Calculated properties

We ran PBEsol on rescaled r²SCAN geometries on the C-H pair (interstitial C and interstitial H) in Ru (space group P63/mmc) (96-site supercell, 5.16 Å apart, sharing no host neighbours, C beside 6 Ru, H beside 6 Ru) (remark: not checked against measurements) and found that its binding energy Eb (positive values indicate an attractive interaction) is -0.007 eV.
When the C_i–Cl_Mo defect pair in molybdenum (Mo) (space group Im-3m) (supercell of 108 sites, d_pair = 3.83 Å, no host neighbors in common, CN(C–Mo) = 6) is calculated with PBEsol on rescaled r²SCAN geometries (remark: not checked against measurements; the interaction reaches far, so further shells and periodic images may matter), the binding energy Eb (positive values indicate an attractive interaction) is 0.252 eV.